Calculated properties

- MgZnO2 (Pmc21) with In replacing 6.25% of the Zn atoms, i.e. 1.3×10²¹ In atoms per cm³, ordered alloy supercell, periodic charge-neutral doping, pristine r2SCAN lattice constants, SOC not included: HSE06 on r²SCAN geometries (remark: this method missed its lab check) optical bandgap increase with EF raised rigidly in the undoped host bands to give the same electron count 1.117 eV, optical mass for the same number of electrons added to the frozen bands of the undoped host 0.488 m₀, bare plasma frequency ωp of the pristine host under rigid-band n-type doping to the same carrier density 1.93 eV
- Sn-doped InSb (F-43m, 2.3×10²⁰ cm⁻³, 1.56% of In sites substituted), neutral dopants in a periodic supercell, lattice constants fixed at the undoped r2SCAN+rVV10 values, without SOC: DFT (r2SCAN) (remark: the same calculation in HSE06 missed its lab check) optical bandgap increase with EF raised rigidly in the undoped host bands to give the same electron count 0.889 eV, optical mass for the same number of electrons added to the frozen bands of the undoped host 0.161 m₀, bare plasma frequency ωp of the pristine host under rigid-band n-type doping to the same carrier density 1.39 eV
- Li-doped CdTe (F-43m, 4.5×10²⁰ cm⁻³, 3.12% of Cd sites substituted), neutral dopants in a periodic supercell, lattice constants fixed at the undoped r2SCAN+rVV10 values, without SOC: TASK on r²SCAN geometries (remark: the same calculation in HSE06 missed its lab check) Burstein–Moss shift of the undoped host at the same hole concentration in the rigid-band approximation 0.241 eV, optical effective mass of the undoped host at the same hole concentration in the rigid-band approximation 0.619 m₀, bare plasma energy for the same number of holes in the rigid bands of the undoped host 1.00 eV
- heavily doped InGaZnO4 (R3m) in which 1.4×10²¹ antimony atoms per cm³ replace 11.1% of the zinc atoms, non-SOC calculation, crystal with distinct Ga and Zn layers, ordered array of charge-neutral dopants, local symmetry Cs, undoped lattice constants from r2SCAN: HSE06 on r²SCAN geometries (remark: this method missed its lab check; another form is close in energy, and other methods may prefer it) optical bandgap increase with EF raised rigidly in the undoped host bands to give the same electron count 1.341 eV, optical mass for the same number of electrons added to the frozen bands of the undoped host 0.455 m₀, bare plasma frequency ωp of the pristine host under rigid-band n-type doping to the same carrier density 2.03 eV